Calculated properties

With r²SCAN, we obtain for Sr3Ag3Zn2 [Cmcm] a states at the Fermi level per eV per atom of its element (Sr 4d) of 0.69, a states at the Fermi level per eV per atom of its element (Ag 4d) of 0.029 and a states at the Fermi level per eV per atom of its element (Zn 3d) of 0.005.
Calculations on Hf3Rh2Sn3 [P-62m, no. 189] with r²SCAN yield a states at the Fermi level per eV per atom of its element (Hf 5d) of 0.62, a states at the Fermi level per eV per atom of its element (Rh 4d) of 0.44, a states at the Fermi level per eV per atom of its element (Sn 5s) of 0.041 and a states at the Fermi level per eV per atom of its element (Sn 5p) of 0.20.